Computed values

1. tetragonal (P4mm) BaTiO3(001) sandwiched between short-circuited Cr(001) electrodes, 16 cation planes thick, ending in TiO2 below and BaO above, bcc Cr strained to fit the film, single domain, polarized away from the top interface, reached by spontaneous reversal from the opposite polarity, planes counted from the interface that the polarization points away from: r2SCAN+rVV10 (remark: not checked against measurements) out-of-plane polar offset Δz(cation–anion) at cation plane 13 0.11 Å, out-of-plane polar offset Δz(cation–anion) at cation plane 14 0.12 Å, out-of-plane polar offset Δz(cation–anion) at cation plane 15 0.10 Å, out-of-plane polar offset Δz(cation–anion) at cation plane 16 0.08 Å
2. bare Cu(111) surface, reaction Hf(NEtMe)4 → Hf(NEtMe)3* + NEtMe* (Hf(NEtMe)4 = tetrakis(ethylmethylamido)hafnium) at a full inhibitor layer of 3-hexyne (bound by hexyne → C6H9* + ½ H2; 2.7 per nm²), 1.48 nm² cell: optB88-vdW//r2SCAN+rVV10 (remark: not checked against measurements) ΔE_r for forming the adsorbed products from the non-interacting reactants 0.65 eV
3. HF adsorption on the pristine 2×1 diamond(100) surface with symmetric dimers, coverage 0.99 per nm², intact: rev-vdW-DF2//r2SCAN+rVV10 (remark: the same calculation in r2SCAN+rVV10 missed its lab check) adsorption energy, defined as E(adsorbate/surface) − E(surface) − E(free adsorbate) -0.18 eV
4. CH3NC(CH3)NCH2 adsorbed on Al-terminated θ-CuAl2(001): RPBE//rev-vdW-DF2 (remark: the same calculation in rev-vdW-DF2 missed its lab check) energy of adsorption (negative = exothermic) -2.29 eV, formation energy E_f with respect to gaseous CH4, NH3 and H2 4.49 eV
5. wurtzite Al0.75Sc0.25N with 12.5% Gd on the cation sublattice, stress-free, one quasi-random Al30Sc12Gd6N48 cell: r2SCAN+rVV10 (remark: the same calculation in HSE06 missed its lab check; 4f levels left out) theoretical energy band gap (counting any defect levels) 3.42 eV
6. As2Se3 (space group C2/m), point defect C_i, in the growth that favours it most, with chemical potentials relative to the elements of 0 eV for C: r2SCAN+rVV10 with HSE06 band edges (remark: a lower state may be missing; the defect may not keep this charge in a larger cell; not checked against measurements) formation energy at the VBM for charge state +3 2.48 eV
7. zircon-type HfSiO4, point defect V_O, charge +1, spin 1/2, about Cs symmetry, nucleus: O with 1 Si at 1.61 Å and 2 Hf at 2.22 to 2.23 Å, 1.61 Å from the atom with the most spin: HSE (remark: this charge is never the stable one) p-orbital spin population in the atom's PAW sphere 0.061 electrons
8. diamond cubic Si (space group Fd-3m), vanadium interstitial, in its lowest form at each charge: HSE (remark: the spin is unsure; a charge isn't stable at this strain) E_form(ε_biax = +2%) − E_form(ε_biax = 0), (001) plane, q = 0 -105 meV
9. the gas-phase dissociative electron attachment e⁻ + Rh(N2) → Rh⁻ + N2: PBE0-D3(BJ)//ωB97X-D3(BJ) (remark: not checked against measurements; an atom's spin-orbit lowering may be too small) 0 K thermochemical limit for the reaction -0.04 eV
10. gaseous SeH(tBu), name: (tert-butyl)hydridoselenium: ωB97M-V//ωB97X-D3(BJ) (remark: not checked against measurements) first adiabatic ionization energy 8.49 eV
11. ScZn2 (space group P63/mmc): optB88-vdW//rev-vdW-DF2 (remark: not checked against measurements) harmonic formation free energy at 200 °C -0.339 eV atom⁻¹, harmonic formation free energy at 300 °C -0.336 eV atom⁻¹, harmonic formation free energy at 400 °C -0.332 eV atom⁻¹
12. pristine Ru(0001), Si atom (bonded to O and 3 C) of intact adsorbed SiMe3(OEt), coverage 0.99 per nm²: r2SCAN on r2SCAN+rVV10 geometries (remark: at best metastable, as a reacted form is lower; the hole is probably overscreened in this small cell) QTAIM charge of Si in the presence of the core hole, including the hole's charge 2.20 e, increase in the adsorbate's Bader electron population with the core hole (an overestimate of the charge transfer) 0.39